Calculated properties

1. gaseous AlCl3(NHMe2), name: trichloro(dimethylamine)aluminium: binary-encounter-Bethe (BEB) theory on G0W0 levels//ωB97X-D3(BJ) (remark: not checked against measurements) total cross section for ionization by electron impact at 12 eV 0.299 Å², total cross section for ionization by electron impact at 15 eV 2.79 Å², total cross section for ionization by electron impact at 20 eV 7.76 Å², total cross section for ionization by electron impact at 30 eV 14.7 Å², total cross section for ionization by electron impact at 50 eV 20.2 Å², total cross section for ionization by electron impact at 70 eV 21.1 Å²
2. gaseous LaCl2(OiPr), name: dichloro(isopropoxo)lanthanum: binary-encounter-Bethe (BEB) theory on G0W0 levels//ωB97X-D3(BJ) (remark: not checked against measurements) total cross section for ionization by electron impact at 12 eV 0.871 Å², total cross section for ionization by electron impact at 15 eV 3.97 Å², total cross section for ionization by electron impact at 20 eV 9.28 Å², total cross section for ionization by electron impact at 30 eV 16.4 Å², total cross section for ionization by electron impact at 50 eV 22.1 Å², total cross section for ionization by electron impact at 70 eV 23.2 Å²